Calculated properties

magnesium oxide MgO, sodium on the magnesium site paired with an oxygen-site vacancy (NaMg–VO), charge +1, atom: Mg with 5 O at 1.96 to 2.07 Å, 2.3 Å from the defect
functional: r2SCAN ΔSCF
remark: such values missed their lab check, which had only other elements; the frozen core may make Mg's shifts 10 to 20% too large
Mg 2p binding energy shift with respect to the pristine bulk: 0.75 eV
initial-state contribution to the Mg 2p core-level shift relative to the perfect crystal: 0.79 eV
final-state term of the Mg 2p CLS (referenced to the defect-free bulk): -0.04 eV